DFT results

* TiWO5 [Cc]: SevenNet-l3i5 (machine-learned potential) atomic volume 11.9 Å³/atom
* V3PdCu3Zn [P4mm]: revPBE atomic volume 13.6 Å³/atom